Simulation summary

We ran RPBE//rev-vdW-DF2 on CH3NC(CH3)NCH adsorbed on Al/Co-terminated CoAl(110) (remark: the same calculation in rev-vdW-DF2 missed its lab check) and found that its formation energy (against CH4(g), NH3(g) and H2(g)) is 5.49 eV. We ran HISS on missing O atom near the interface of amorphous Al2O3 with amorphous In3GaZn2O8 (distance to interface 2 = 4.2 Å, in a-Al2O3, Al coordination number 3, EF − E_VBM(a-In3GaZn2O8) = 0, μ from the O2 molecule) (remark: one site in one model; not converged with the cell's size; an unsure charge correction; a lower structure may be missing; not checked against measurements) and found that its formation energy (charge +2) is -2.45 eV.